Computed values

* TaMo2O6 (space group P42nm), (110) surface: r²SCAN+U+rVV10 ionization potential 5.6 eV
* B2 K1 O6 Ta1 (space group Pmn21, #31): HSE06+D3 magnetic moment 0.0 μB/atom
* O1 Ti2 Zn1 (space group Cmcm, #63): DFT (r2SCAN) (remark: the magnetic order is undecided) largest atomic moment 0.38 μB, magnetisation 0.00 T, size of the spin polarisation at Fermi level 0.00 %, lead of parallel spins over the best other order -3 meV per magnetic atom
* Ni1 Te2 V1 (space group P-3m1, #164): DFT (r2SCAN) shear modulus 30 GPa, Young's modulus 77 GPa
* (11-23) Al1 Fe6 Ge1 surface (space group R-3m, #166): DFT (r2SCAN) work function 4.3 eV
* Fe3Co4Ga (space group Im-3m): DFT (r2SCAN) density 8.56 g/cm³, energy above competing phases 20 meV/atom, cohesive energy 4.69 eV/atom, states at Fermi level 0.18 per eV per atom
* Ag3 P1 Te4 (space group Pmn21, #31): hybrid DFT (HSE06) calculated least direct gap 0.74 eV, density 5.85 g/cm³, energy above competing phases 32 meV/atom
* C3 Mo1 Ti3 (space group Cmcm, #63): the RPA on formation and cohesion (on r²SCAN's orbitals) cohesive energy by the RPA 6.62 eV per atom
* Ir8 Mn1 (space group I4/mmm, #139): DFT (r2SCAN) mean energy of a set of vacancies 1.89 eV
* Ag8 Al1 Rh7 S16 (space group C2/m, #12): r²SCANh calculated band gap 1.8 eV
* (010) C3 Nb1 Ti2 surface (space group Pnma, #62): the study of adsorption in HSE06+D4 (starting from r²SCAN's structures) adsorption energy of H by HSE06+D4 -0.27 eV
* Hf5ZrN3 (space group C2/m), (10-1) surface: DFT (r2SCAN) work function 3.5 eV
* Fe3 Nb1 Ni2 O24 P6 (space group R3, #146): r²SCAN+U shear modulus 59 GPa, Young's modulus 155 GPa
* (101) Al1 Y2 surface (space group Pnma, #62): DFT (r2SCAN) (remark: on (101), next to Y) barrier to splitting adsorbed CH4 in r2SCAN 0.86 eV, barrier to splitting gaseous CH4 in r2SCAN 0.60 eV, transition-state energy for splitting CH4 in r2SCAN 0.60 eV
* In2 P2 Ra1 (space group P63/mmc, #194): hybrid DFT (HSE06) calculated band gap 0.5 eV
* TiNbIr2 (space group P4/mmm), (102) surface: the study of adsorption in HSE06 (starting from r²SCAN's structures) adsorption energy of H by HSE06 -0.957 eV